Simulation summary

DFT (r2SCAN) predicts that K₃AgO₂ [Ibam, #72] has a minimum optical phonon frequency ω_min at the Γ point (imaginary modes negative) of 62.65 cm⁻¹, a mean high-frequency relative permittivity of 3.413 and an orientationally averaged refractive index in the long-wavelength limit of 1.848.